With r2SCAN ΔSCF, we obtain for an O atom (neighbours Ga at 1.86 Å (which has 5 O), In at 2.09 Å (5 O), In at 2.12 Å (5 O); 3.39 Å from the defect) at an O vacancy holding one H (charge -1; as H on metal; the missing O was bonded to 3 In and 1 Zn; nearest metals Zn at 1.6 Å, In at 2.0 Å, In at 2.3 Å, In at 2.5 Å and Ga at 3.6 Å) in InGaZnO4 in the amorphous state (remark: not checked against measurements; a learned potential made the glass; metals trap two of the electrons, and in HSE06 such forms are almost never as stable as charge +1; without the cell's charged background, about 0.2 eV higher per unit of positive charge) an O 1s core-level binding energy shift relative to the O average in the defect-free film of -0.40 eV.